Simulation summary

When Ta3Pt4C (R-3) is calculated with r2SCAN, the crystallographic density Dx is 18.44 g/cm^3, the energy above the convex hull of competing phases is 326 meV/atom, the E_coh per atom is 7.23 eV/atom and the D(EF) is 0.72 per eV per atom.
When Cu2Se (P43212) is calculated with r2SCAN, the crystallographic density Dx is 6.98 g/cm^3, the energy above the convex hull of competing phases is 64 meV/atom and the E_coh per atom is 3.53 eV/atom. In experiments on Cu2Se (cubic, Fm-3m), the density is 6.71 g/cm³. In experiments on Cu2Se (phase not stated), the cohesive energy is 3.34 eV per atom (heats of formation).
When Sc2B3N5 (P21) is calculated with r2SCAN, the crystallographic density Dx is 3.02 g/cm^3, the energy above the convex hull of competing phases is 74 meV/atom and the E_coh per atom is 6.68 eV/atom.
When CuCoB2O5 (P-1) is calculated with r2SCAN+U, the crystallographic density Dx is 4.24 g/cm^3 and the energy above the convex hull of competing phases is 86 meV/atom.
When SnMoN (Pmc21) is calculated with r2SCAN+rVV10, the crystallographic density Dx is 8.18 g/cm^3, the energy above the convex hull of competing phases is 95 meV/atom, the E_coh per atom is 5.07 eV/atom and the D(EF) is 0.39 per eV per atom.
When Cu2TiO4 (I41/amd) is calculated with r2SCAN, the crystallographic density Dx is 5.00 g/cm^3, the energy above the convex hull of competing phases is 78 meV/atom and the E_coh per atom is 5.19 eV/atom.
When MnGeSb2 (I-42d) is calculated with r2SCAN+rVV10, the crystallographic density Dx is 5.24 g/cm^3, the energy above the convex hull of competing phases is 179 meV/atom and the E_coh per atom is 3.21 eV/atom.
We ran r2SCAN on SrNi4B4 (P42/n) and found that its crystallographic density Dx is 6.23 g/cm^3, its energy above the convex hull of competing phases is 112 meV/atom, its E_coh per atom is 5.30 eV/atom and its D(EF) is 0.39 per eV per atom.
We ran r2SCAN on RhIn3 (P42/mnm) and found that its crystallographic density Dx is 8.37 g/cm^3, its energy above the convex hull of competing phases is -47 meV/atom, its E_coh per atom is 3.55 eV/atom and its D(EF) is 0.19 per eV per atom.
We ran r2SCAN+U on BaCr2TiO6 (Cmcm) and found that its crystallographic density Dx is 4.53 g/cm^3.
When Ag12Au4Te7Se (R32) is calculated with r2SCAN, the crystallographic density Dx is 8.98 g/cm^3, the energy above the convex hull of competing phases is 1 meV/atom and the E_coh per atom is 2.87 eV/atom.
When ScHf4CoPd14 (P4/m) is calculated with PBEsol, the crystallographic density Dx is 12.58 g/cm^3, the energy above the convex hull of competing phases is 25 meV/atom and the D(EF) is 0.24 per eV per atom.
When SrCu4O3 (C2/m) is calculated with r2SCAN, the crystallographic density Dx is 5.63 g/cm^3 and the E_coh per atom is 4.34 eV/atom.
We ran r2SCAN on ScAlSiO5 (C2/c) and found that its crystallographic density Dx is 3.41 g/cm^3, its energy above the convex hull of competing phases is 49 meV/atom and its E_coh per atom is 6.66 eV/atom.
We ran r2SCAN+rVV10 on wurtzite HgSe and found that its crystallographic density Dx is 8.00 g/cm^3, its E_coh per atom is 1.95 eV/atom and its D(EF) is 0.007 per eV per atom. In the lab, HgSe (F-43m) shows a density of 8.25 g/cm³ (300 K) and a cohesive energy of 1.82 eV per atom (298 K).
We ran r2SCAN+U on Hf2TiO5 (Amm2) and found that its crystallographic density Dx is 7.40 g/cm^3, its energy above the convex hull of competing phases is 306 meV/atom and its D(EF) is 0.28 per eV per atom.